Calculated properties

MS1 gives Ga2Rh4FeAg in P4/mmm a net magnetic moment μ of 0.6 μB/atom.
WC predicts that ordered Hg0.25Zn0.5Cd0.25S in Pm has a volume of 22 Å³/atom.
GGA-PBEsol gives the (1 1 0) ordered Ga0.5In0.5As surface in Pmc2_1 (10.7 Å thick) an E_surf of 0.5 J/m^2.
HSE gives the (0 0 1) Ti3Ge surface in Cmcm (9.1 Å thick) a vacuum work function of 4.3 eV.
r²SCAN predicts that the (100) surface of MgAg2GeTe4 in I-42m (15.8 Å film) has a calculated minimum direct band gap of 0.414 eV.
r²SCAN gives Au substituting for Pd (site 3 of 4) in Nb2PtPd9 in P4/mmm (1 in 18) a ΔE_sub of 0.7 eV.
DFT-LDA predicts that the (10-10) SnIn5 surface in R32 (4.9 Å thick) (remark: doubtful) has a density of states N(E) averaged over approximately E_F ± 0.2 eV of 0.418 states/eV per atom.
r²SCAN+rVV10 gives Sc2Ge in P4/nmm a volume of 20 Å³/atom.
DFT-LDA gives a neutral Ge vacancy (site 4 of 5) in ordered Ge1.25Si1.75C in P1 (32-atom simulation cell, with respect to the elemental phases) (remark: doubtful: it includes the strain energy of another functional's geometry) a formation energy of 0.6 eV.
r²SCAN+D3(BJ)+SOC predicts that a neutral Sn vacancy (site 2 of 3) in Ba2Au3Sn4Ge in P-4m2 (30-atom cell, from the pure elements) (remark: doubtful: it includes the strain energy of another functional's geometry) has a formation energy of 1.2 eV.
MACE-MPA-0 (machine-learned potential) predicts that a Te substitutional on Se (site 1 of 5) in W3Ta2S5Se5 in Cm (1 in every 15 substituted) (remark: doubtful: it includes the strain energy of another functional's geometry) has a ΔE_sub of 0.7 eV.
HSE predicts that the (0 1 0) Sn4Zn2Sr3 surface in C2/m (9.3 Å thick) has a calculated bandgap energy of 0.0 eV.
GGA-PBEsol predicts that the (100) surface of YRh3P in I4mm (7.9 Å film) has a vacuum work function of 4.2 eV.
HSE gives the (10-10) Sn2GaY6 surface in P-62m (21.3 Å thick) a calculated bandgap energy of 0.0 eV.
PET-MAD-S 1.6 (machine-learned potential) predicts that the (010) surface of Tl2Cu2ZrS4 in C2/m (3.7 Å film) has an E_surf of 0.4 J/m^2.
HSE gives a (001) film of Y5Ir2 (about 7 Å thick, with Co for the outermost Ir) a calculated bandgap energy of 0.0 eV.